FeRhIrPd (P4mm) by r2SCAN => average Fe Bader charge 0.71 e, average Rh Bader charge 0.06 e, average Ir Bader charge -0.43 e, average Pd Bader charge -0.34 e
La2PdPtO6 (C2/m) by r2SCAN => average La Bader charge 2.14 e, average Pd Bader charge 0.85 e, average Pt Bader charge 1.56 e, average O Bader charge -1.12 e
Sr2Au3Ga6 (P-62m, no. 189) by r2SCAN => average Sr Bader charge 1.43 e, average Au Bader charge -1.23 e, average Ga Bader charge 0.14 e
TbMnGe (Pnma) by r2SCAN => average Tb Bader charge 1.42 e, average Mn Bader charge 0.23 e, average Ge Bader charge -1.65 e
Sr2Cu4Sb3As (P-4m2) by r2SCAN => average Sr Bader charge 1.42 e, average Cu Bader charge -0.09 e, average Sb Bader charge -0.61 e, average As Bader charge -0.64 e
K3HF2 (Immm, no. 71) by r2SCAN => average K Bader charge 0.84 e, average H Bader charge -0.76 e, average F Bader charge -0.88 e
Zr6Zn23Si (Fm-3m, no. 225) by r2SCAN => average Zr Bader charge 1.42 e, average Zn Bader charge -0.29 e, average Si Bader charge -1.81 e
Ba3Pd3Pt (C2/m, no. 12) by r2SCAN => average Ba Bader charge 1.19 e, average Pd Bader charge -0.87 e, average Pt Bader charge -0.98 e
HfMo2Ga2 (P4/mbm, no. 127) by r2SCAN => average Hf Bader charge 1.35 e, average Mo Bader charge -0.08 e, average Ga Bader charge -0.60 e
Y2ScCrS6 (P2_1/c, no. 14) by r2SCAN => average Y Bader charge 2.05 e, average Sc Bader charge 1.86 e, average Cr Bader charge 1.44 e, average S Bader charge -1.23 e
LaPt2Al4Si (P4/nmm, no. 129) by r2SCAN => average La Bader charge 1.58 e, average Pt Bader charge -3.64 e, average Al Bader charge 1.84 e, average Si Bader charge -1.66 e
ErRh4B4 (I4_1/acd, no. 142) by r2SCAN => average Er Bader charge 1.78 e, average Rh Bader charge -0.33 e, average B Bader charge -0.11 e